Q: What does r2SCAN give for IrCr5 (P4/mmm, no. 123)?
A: The imaginary part of the interband dielectric function at 0.5 eV is 32, the imaginary part of the interband dielectric function at 0.75 eV is 22, the imaginary part of the interband dielectric function at 1 eV is 21, the imaginary part of the interband dielectric function at 1.25 eV is 25, the imaginary part of the interband dielectric function at 1.5 eV is 31 and the imaginary part of the interband dielectric function at 2 eV is 31.

Task: estimate the r2SCAN result for AgZrSc2O (P4/mmm, no. 123).
Answer: imaginary part of the interband dielectric function at 3 eV 7.4 and imaginary part of the interband dielectric function at 5 eV 8.0

Q: What does r2SCAN+U give for quadruple perovskite Mn4Cu3HoO12?
A: The imaginary part of the interband dielectric function at 3 eV is 6.0 and the imaginary part of the interband dielectric function at 5 eV is 6.2.

Q: What does r2SCAN give for Pd3AuSb8 (R-3)?
A: The imaginary part of the interband dielectric function at 0.5 eV is 42, the imaginary part of the interband dielectric function at 0.75 eV is 25, the imaginary part of the interband dielectric function at 1 eV is 30, the imaginary part of the interband dielectric function at 1.25 eV is 49, the imaginary part of the interband dielectric function at 1.5 eV is 41 and the imaginary part of the interband dielectric function at 2 eV is 36.

Task: estimate the r2SCAN result for NiMgY (Pmma, no. 51).
Answer: imaginary part of the interband dielectric function at 0.5 eV 102, imaginary part of the interband dielectric function at 0.75 eV 61, imaginary part of the interband dielectric function at 1 eV 33, imaginary part of the interband dielectric function at 1.25 eV 24, imaginary part of the interband dielectric function at 1.5 eV 21 and imaginary part of the interband dielectric function at 2 eV 16

Q: What does r2SCAN give for AgMgY (P-62m, no. 189)?
A: The imaginary part of the interband dielectric function at 0.5 eV is 102, the imaginary part of the interband dielectric function at 0.75 eV is 44, the imaginary part of the interband dielectric function at 1 eV is 24, the imaginary part of the interband dielectric function at 1.25 eV is 20, the imaginary part of the interband dielectric function at 1.5 eV is 20 and the imaginary part of the interband dielectric function at 2 eV is 16.

Task: estimate the r2SCAN result for GaCuMg14 (P-6m2, no. 187).
Answer: imaginary part of the interband dielectric function at 3 eV 3.7 and imaginary part of the interband dielectric function at 5 eV 0.78

Q: What does r2SCAN give for In7Y (Fm-3m, no. 225)?
A: The imaginary part of the interband dielectric function at 0.5 eV is 184, the imaginary part of the interband dielectric function at 0.75 eV is 108, the imaginary part of the interband dielectric function at 1 eV is 54, the imaginary part of the interband dielectric function at 1.25 eV is 42, the imaginary part of the interband dielectric function at 1.5 eV is 35 and the imaginary part of the interband dielectric function at 2 eV is 18.